Task: estimate the r2SCAN meta-GGA result for a neutral vacancy on the carbon sublattice (V_C) (next to 6 Cr) in Ti2Cr2C3N (R-3m) (32-atom simulation cell, with respect to the elemental phases) (remark: doubtful: the cells may be in different spin or electronic states, so their differences needn't come from the stated change).
Answer: ΔEf -2.6 eV

Q: What does DFT (PBEsol) give for neutral helium in an interstitial position (He_i) in K3Cu3P2 (R-3m) (32-atom simulation cell, with respect to the elemental phases)?
A: The ΔEf is 0.7 eV.

Task: estimate the HSE06 hybrid DFT result for a neutral vacancy on the nitrogen sublattice (V_N) (next to 2 Ti and 4 Zr) in ordered Zr0.75Ti0.25N (Cmmm) (32-atom simulation cell, with respect to the elemental phases) (remark: doubtful: it includes the strain energy of another functional's geometry).
Answer: ΔEf 2.8 eV

Q: What does HSE06 hybrid DFT give for a neutral vacancy on the yttrium sublattice (V_Y) (6-fold site) in YO (R-3m) (28-site supercell, μ_Y at the Y-rich limit) (remark: doubtful: it includes the strain energy of another functional's geometry)?
A: The ΔEf is 5.3 eV.

Task: estimate the r2SCAN meta-GGA result for a neutral S vacancy (site 3 of 3) in Zr4NiS8 (C2/m) (26-atom cell, from the pure elements).
Answer: ΔEf 3.7 eV

Task: estimate the DFT (PBEsol) result for a neutral vacancy on the gallium sublattice (V_Ga) (site 3 of 8) in ordered GaP0.875As0.125 (Cm) (32-atom simulation cell, with respect to the elemental phases) (remark: doubtful: it relaxed to a cell whose proportions differ from the given one's by over 8%).
Answer: ΔEf 4.2 eV

Task: estimate the r2SCAN meta-GGA result for a neutral vacancy on the titanium sublattice (V_Ti) (next to 2 Au, 4 Nb and 2 Ti) in Ti5Nb2Au (I4/mmm) (32-atom simulation cell, with respect to the elemental phases).
Answer: ΔEf 1.9 eV

Q: What does HSE06 hybrid DFT give for a neutral vacancy on the tin sublattice (V_Sn) in Pd2AuSn (P4/mmm) (32-atom simulation cell, with respect to the elemental phases) (remark: doubtful: it includes the strain energy of another functional's geometry)?
A: The ΔEf is 1.3 eV.

Q: What does PET-OMAD-S (machine-learned potential) give for a neutral vacancy on the antimony sublattice (V_Sb) in CuSnSb2 (I-42d) (32-atom simulation cell, with respect to the elemental phases)?
A: The ΔEf is 1.5 eV.

Q: What does HSE06 hybrid DFT give for a neutral vacancy on the gold sublattice (V_Au) (site 3 of 3) in Sr2Au3Ag (Cm) (24-atom simulation cell, with respect to the elemental phases) (remark: doubtful: it includes the strain energy of another functional's geometry)?
A: The ΔEf is 1.2 eV.

Q: What does PET-OMat-S+D3(BJ) (machine-learned potential) give for the neutral gallium self-interstitial (Ga_i) in TlGaO2 (Ima2) (32-atom simulation cell, with respect to the elemental phases)?
A: The ΔEf is 2.3 eV.

Q: What does r2SCAN meta-GGA give for a neutral vacancy on the antimony sublattice (V_Sb) in Zr2Sb (I4/mmm) (30-site supercell, μ_Zr at the Zr-rich limit)?
A: The ΔEf is 2.4 eV.